First-principles data

According to LAK on r2SCAN geometries, a Zn atom (bonded to 4 O at 1.92 to 2.04 Å) in In-Ga-Zn oxide (amorphous, 1:2:1 metal atomic ratio) (defect-free, quenched sample 4) (remark: such values missed their lab check; a learned potential made the glass) has a ⁶⁷Zn quadrupole coupling constant (C_Q) of 27.3 MHz.
At the hybrid DFT (HSE06) level, a Zn-on-In antisite in InGaZnO4 [P2/m] (Ga and Zn ordered in rows, charge 0, spin 1/2, on the In site with 6 O at a mean 2.19 Å, about C2h symmetry, nucleus: Ga with 5 O at 1.87 to 2.17 Å, 3.89 Å from the atom with the most spin, mean of 2 alike) (remark: the isotropic part lacks core polarization) shows a ⁶⁹Ga isotropic hyperfine coupling of -4.55 MHz and an axial hyperfine coupling constant b of ⁶⁹Ga (with A∥ = a + 2b) of -0.11 MHz.
At the transition-state theory on optB88-vdW//r2SCAN+rVV10 level, tris(dimethylamino)silane adsorbed on clean Ru(0001) (1.01 nm² cell) (remark: not checked against measurements) shows an Arrhenius desorption activation energy of the intact molecule at 250 °C of 1.52 eV, a common logarithm of k_des in s⁻¹ for the molecularly adsorbed species leaving intact at 150 °C of 3.5, a common logarithm of k_des in s⁻¹ for the molecularly adsorbed species leaving intact at 250 °C of 7.0, a common logarithm of k_des in s⁻¹ for the molecularly adsorbed species leaving intact at 350 °C of 9.3 and a common logarithm of k_des in s⁻¹ for the molecularly adsorbed species leaving intact at 450 °C of 11.0.
According to HSE06 on r2SCAN geometries, an O atom (neighbours Zn at 1.88 Å (which has 4 O), Zn at 1.91 Å (4 O), In at 2.13 Å (5 O); 2.81 Å from the defect) at an O vacancy (charge +1; the missing O was bonded to 1 Ga and 3 Zn; nearest metals Zn at 1.8 Å, Zn at 2.1 Å, Zn at 2.3 Å, Ga at 2.7 Å and Zn at 2.9 Å) in amorphous In-Ga-Zn oxide (In:Ga:Zn = 1:3:6) (remark: not checked against measurements; a learned potential made the glass; this form is never the stable one in HSE06) has an isotropic component of the ¹⁷O hyperfine tensor of -52.0 MHz, a smallest-magnitude ¹⁷O A-tensor principal component of -43.2 MHz, an intermediate-magnitude principal component of the oxygen-17 hyperfine interaction of -43.5 MHz and a principal ¹⁷O hyperfine coupling constant of largest magnitude of -69.3 MHz.
At the r2SCAN ΔSCF on r2SCAN+rVV10 geometries level, a C atom (in CH3; bonded to 3 H, and to 2 Rh of the surface) of reacted GaMe3 (split into CH3Ga (on Rh) and 2 × CH3 (on Rh)) on clean Rh(111) (coverage 1.01 per nm²) (remark: not checked against measurements; other products may be lower) shows an EB(C 1s) + Φ(adsorbate-free surface) − EB(C 1s, C bonded to 3 H and Ga in gas-phase GaMe3) of -0.65 eV, an initial-state part of the C 1s shift (relative to C bonded to 3 H and Ga in gaseous GaMe3, after adding the adsorbate-free surface's work function) of 2.51 eV and a final-state (screening) part of the C 1s shift (relative to C bonded to 3 H and Ga in gaseous GaMe3, after adding the adsorbate-free surface's work function) of -3.16 eV.
At the r2SCAN ΔSCF on r2SCAN+rVV10 geometries level, a Ti atom (bonded to 4 Cl, and to O of the surface) of intact adsorbed TiCl4 on surface-hydroxylated m-HfO2(-111) (2.3 OH_t and 2.3 OH_br per nm²) (coverage 0.76 per nm²) (remark: not checked against measurements; a bond of the surface opens; less sure, as electrons probably drifted into a level that the hole pulls down; less sure for a transition metal in a compound) shows a Ti 2p3/2 chemical shift referenced to the titanium atom bonded to 4 Cl in the free TiCl4 molecule of -1.90 eV and a final-state term of ΔBE(Ti 2p3/2) vs. gas-phase TiCl4 (reference Ti bonded to 4 Cl) of -1.48 eV.
According to rev-vdW-DF2, Ni(cyclo[CCHCHCHCH])(CH2CHCH2) adsorbed on Ni/Si-terminated NiSi(111) has a minimum adsorbate–surface Ni–Si distance of 2.28 Å, a shortest adsorbate-surface Ni-Ni bond length of 2.61 Å, a minimum adsorbate–surface C–Si distance of 1.85 Å, a longest C–C bond in the adsorbed species of 1.48 Å and a max. Ni-C bond length (adsorbate) of 2.27 Å.
According to PBEsol (partly with r2SCAN force constants) + T-matrix and Boltzmann transport, Ge incorporated on the In sublattice in InAs (charge +1, no free-carrier scattering, 1e20 defects/cm³) (remark: the same calculation in r2SCAN missed its lab check on dopants that give free carriers; the defect's scattering is probably a little low; the host's gap nearly or wholly closes in this functional) has a lattice contribution to thermal conductivity at room temperature including boundary scattering with Lb = 20 nm of 2.78 W/mK, a lattice contribution to thermal conductivity at room temperature including boundary scattering with Lb = 100 nm of 5.63 W/mK and a lattice contribution to thermal conductivity at room temperature including boundary scattering with Lb = 1000 nm of 10.8 W/mK.
According to r2SCAN+rVV10, octafluorocyclobutane adsorbed on bare NiAl(110) (coverage 1.08 per nm², intact) has a deformation energy of the surface of 0.00 eV, an adsorbate strain energy (distortion/interaction analysis) of 0.01 eV, an adsorbate-surface interaction energy E_int at the adsorbed geometry of -0.33 eV and an adsorption energy contribution from nonlocal vdW correlation of -0.26 eV.
According to r2SCAN+rVV10 with HSE06 band edges, Ru on Mo's site in 2H-MoTe2 [P63/mmc] (remark: less sure for a partly filled d or f shell; a lower state may be missing) has an ε(−/0) − Ev of 1.04 eV and an Ec − ε(−/0) of 0.14 eV.
At the DLPNO-CCSD(T)/CBS//B3LYP-D4 plus ωB97M-V/SMD solvation with no outer waters and a literature proton hydration energy level, the dissociation of protonated C6H5N3 in water (C6H6N3⁺ ⇌ C6H5N3 + H⁺) (ligand, in any protonation state: benzotriazole) (remark: the same calculation in ωB97M-V/SMD missed its lab check; the method's mean absolute error on like measurements is 3.2 log units) shows a dissociation constant (pKa, 25 °C) of -2.8.
According to r2SCAN on HSE06 geometries, Mg incorporated on the Ga sublattice in GaN (charge 0, spin 1/2, about C1 symmetry, nucleus: Ga with 4 N at 1.91 to 1.96 Å, 3.8 Å from the atom with the most spin, mean of 2 alike) (remark: may not be the lowest state of this charge; the cell is far too small for this state; the isotropic part lacks core polarization; in a test radical the isotropic part was over 25% off the all-electron value) has a ⁶⁹Ga isotropic hyperfine coupling of -19.7 MHz and an axial hyperfine coupling constant b of ⁶⁹Ga (with A∥ = a + 2b) of 1.07 MHz.
At the ωB97M-V//ωB97X-D3(BJ) level, the EI fragmentation TaCl(OH) + e⁻ → [OH]⁺ + TaCl + 2e⁻ (gas phase) (remark: not checked against measurements; includes a large, rough spin-orbit shift; a ground state's spin is unsure) shows a 0 K thermochemical threshold energy of 18.39 eV.
According to transition-state theory on rev-vdW-DF2//r2SCAN+rVV10, HfI4 adsorbed on a full inhibitor layer of acetic acid (bound by AcOH + OH* → C2H3O2* + H2O; 3.4 per nm²), less one molecule per cell, on a-SiO2 (4.1 OH/nm²) (1.45 nm² cell) (remark: not checked against measurements; one patch of a glass that a learned potential made; the slab has a lower form; with estimated vibrations) has an Arrhenius desorption activation energy of the intact molecule at 250 °C of 1.15 eV, a common logarithm of k_des in s⁻¹ for the molecularly adsorbed species leaving intact at 150 °C of 4.5, a common logarithm of k_des in s⁻¹ for the molecularly adsorbed species leaving intact at 250 °C of 7.2 and a common logarithm of k_des in s⁻¹ for the molecularly adsorbed species leaving intact at 350 °C of 8.9.
At the LDA on r2SCAN+rVV10 geometries level, an (010)-oriented 180° domain boundary in polar orthorhombic Hf0.5Zr0.5O2, space group Pca2_1 (with the tetragonal pattern reversed and the polar layers in register, which is locally Pbca, cations ordered in planes that alternate along c, at -3% biaxial strain across the polar axis) (remark: not checked against measurements) shows a domain wall formation energy (DWE) of -85 mJ/m² and a barrier to translate the whole wall by one step with each O remaining in its original cation tetrahedron of 376.1 mJ/m².
At the DFT (r2SCAN) level, a freestanding (110) thin film (t = 1.41 nm) of Nb [Im-3m] (6 atomic layers, 300 K, current along [1-1-1], by projection on atomic spheres) shows a proportion of the total ballistic conductance G_bal in atomic plane 1, counting from the top of 18.3 %, a proportion of the total ballistic conductance G_bal in atomic plane 2, counting from the top of 14.0 % and a proportion of the total ballistic conductance G_bal in atomic plane 3, counting from the top of 17.7 %.